Computed values

GeSi₂H (P3̄m1) / HSE / net magnetization 0.00 μB per atom
Fe7Co2 (P-3m1) / OFR2 / net magnetization 2.33 μB per atom
CaZrN₂ (R3̄m), start: r²SCAN / GW (G₀W₀@r²SCAN) / calculated bandgap energy 1.49 eV
Mn(NO₃)₂ (Pa3̄) / r²SCAN+U / ρ 2.64 g/cc / energy above the convex hull of competing phases -4 meV per atom; vs lab value: Mn(NO3)2 (phase not stated): density 2.2 g/cm³
(NO₂)₈Sb₇(AsF₆)F₄₂ (Immm) / optB86b-vdW / E_f -1.68 eV/atom
YSbSe₃ (Pnma) / HSE06+D3 / net magnetization 0.00 μB per atom
ZnBe2Se3 (Cc), (101) surface / r²SCAN / surface energy 0.49 J/m^2
Tl₃TaSe₄ (I4̄3m) / HSE / calculated bandgap energy 2.91 eV